DFT results

compound & system & theory & remark & +2/0 trap level above the valence band edge of amorphous La$_{2}$O$_{3}$ [eV] \\
\hline
oxygen vacancy near the a-La$_{2}$O$_{3}$/a-SiO$_{2}$ interface & at a depth of 0.1 Å in amorphous SiO$_{2}$ from interface 2, with 2 La and 1 Si nearest neighbors & TASK & one site in one model; a nearby site is lower; a lower state of another sort isn't counted; includes a wider rearrangement of the stack; not converged with the cell's size; the same calculation in HSE06 missed its lab check & 2.73 \\